Calculations on adsorbed CH<sub>3</sub> on Me-amd-precovered (3.0 nm⁻²) Al/Ni-terminated NiAl(110) (1.64 nm² cell, Me-amd: N,N'-dimethylacetamidinate) with rev-vdW-DF2 yield a shortest C-Al distance (adsorbate C, surface Al) of 2.15 Å, a shortest C-Ni distance (adsorbate C, surface Ni) of 2.24 Å and a longest C–H bond in the adsorbed species of 1.11 Å.